formula & symmetry & system & functional & remark & substitution energy [eV] \\
\hline
Mo1 S4 Sn1 & P$\bar{6}$m2, No. 187 & Bi$_{Sn}$, 1 in 4 & vdW-DF-cx & doubtful: it includes the strain energy of another functional's geometry & 1.38 \\
cubic GaP & - & Si$_{P}$, 1 in 16 & MACE-MPA-0 (machine-learned potential) & - & 1.13 \\
Ge1 Pt1 S2 Se2 & - & Cl$_{Se}$ in a sheet, 1 in 12 & PET-OMat-S (machine-learned potential) & - & -0.18 \\
Al5 Ga3 N8 & Cm, No. 8 & Zn$_{Ga}$ (site 1 of 3), 1 in 6 & PET-MAD-S 1.6 (machine-learned potential) & - & 2.23 \\
rock-salt LiBr & - & Cl$_{Br}$, 1 in 16 & PBE & doubtful: it includes the strain energy of another functional's geometry & -0.40 \\
Mo3 S5 Se3 W1 & Cm, No. 8 & Re$_{Mo}$ (site 1 of 3), 1 in 6 & PET-OMat-S+D3(BJ) (machine-learned potential) & - & 1.20 \\
In5Al2P7 & Cm & Hg substituting for Al (site 1 of 2), 1 in 6 & r²SCAN+D4 & doubtful: it includes the strain energy of another functional's geometry & 2.29 \\
Ge1 O4 Si1 & Cmmm, No. 65 & N$_{O}$ (next to 2 Ge and 1 Si), 1 in 16 & LDA & doubtful: it includes the strain energy of another functional's geometry & 4.14 \\
Ga5AlAs6 & R3 & O substituting for As (site 4 of 4), 1 in 12 & PBEsol & - & -1.23 \\
B-type Sc2O3 & C2/m & N substituting for O (site 2 of 5), 1 in 18 & LDA & doubtful: it includes the strain energy of another functional's geometry & 5.39 \\
Ga1 In1 Te2 & P$\bar{6}$m2, No. 187 & Cl$_{Te}$ (next to 3 Ga), 1 in 16 & PBE+D3 & doubtful: it includes the strain energy of another functional's geometry & 0.05 \\
Fe1 Ni4 & C2/m, No. 12 & Pt$_{Ni}$, 1 in 24 & r2SCAN & doubtful: it includes the strain energy of another functional's geometry & -0.31 \\
ScAlN2 & R-3m & O substituting for N, 1 in 14 & LDA & doubtful: it includes the strain energy of another functional's geometry & -2.52 \\
Al1 Ga4 In3 P8 & Pm, No. 6 & Ru$_{Ga}$ (site 2 of 4), 1 in 8 & SevenNet-0 (machine-learned potential) & - & 0.55 \\
WMoS2Se2 & P3m1 & Te substituting for S (next to 3 Mo), 1 in 8 & PBE+D3(BJ) & - & 1.13 \\
Mo3Sb7 & Im-3m & Sn substituting for Sb (7-fold site), 1 in 28 & TPSS & doubtful: it includes the strain energy of another functional's geometry & 0.46 \\
Hf1 O5 W1 & Pmma, No. 51 & Mo$_{W}$, 1 in 4 & PET-OMAD-S (machine-learned potential) & - & 1.03 \\
Hf1 Nb1 S4 & P$\bar{3}$m1, No. 164 & Ta$_{Nb}$, 1 in 4 & SevenNet-0 (machine-learned potential) & doubtful: it includes the strain energy of another functional's geometry & -0.25 \\
rhombohedral Sb$_{2}$Te$_{3}$ & - & Se$_{Te}$ (3-fold site), 1 in 21 & r²SCAN+D3(BJ) & - & -0.14 \\
CsCl-type RuAl & - & Au$_{Ru}$, 1 in 16 & r2SCAN & - & -0.24 \\
Ge1 N8 Si2 Sn3 & Pm, No. 6 & Ce$_{Sn}$ (site 1 of 3), 1 in 6 & PBE & - & -3.11 \\
PtTe & R-3m & Bi substituting for Te, 1 in 14 & rev-vdW-DF2 & doubtful & 0.33 \\
Cu4 P10 Sn1 & R3m, No. 160 & Se$_{P}$ (site 1 of 4), 1 in 20 & PBE+D3 & doubtful: it includes the strain energy of another functional's geometry & 0.81 \\
rock-salt PbSe & Fm-3m & Sb substituting for Pb, 1 in 16 & PBE & doubtful & 1.04 \\
YSc5In2N8 & R3m & S substituting for N (site 7 of 8), 1 in 24 & r²SCAN+D3(BJ)-ATM & doubtful: it includes the strain energy of another functional's geometry & 0.82 \\
zinc-blende InAs & - & Ge$_{As}$, 1 in 16 & LDA & doubtful: it includes the strain energy of another functional's geometry & 1.03 \\
Si4Ge3C & P-43m & In substituting for Si, 1 in 16 & PET-MAD-S 1.6 (machine-learned potential) & - & 0.55 \\
Ge2 Si6 V1 W3 & C2/m, No. 12 & As$_{Si}$ (next to 1 Ge, 4 Si, 3 V and 2 W), 1 in 18 & PBEsol & - & 0.55 \\
Au2 In1 Lu1 & Fm$\bar{3}$m, No. 225 & Ag$_{In}$, 1 in 8 & PBE & doubtful & 0.29 \\
Cd2 Hg1 S5 Zn2 & R3m, No. 160 & Ga$_{Zn}$ (site 2 of 2), 1 in 8 & r2SCAN & doubtful & 1.34 \\
Ga3 In1 O6 & R3, No. 146 & Ge$_{Ga}$ (site 1 of 3), 1 in 12 & MACE-MPA-0 (machine-learned potential) & - & 1.04 \\
C1 Si5 & P$\bar{6}$m2, No. 187 & Sb$_{Si}$ (site 5 of 5), 1 in 30 & r2SCAN & - & 1.56 \\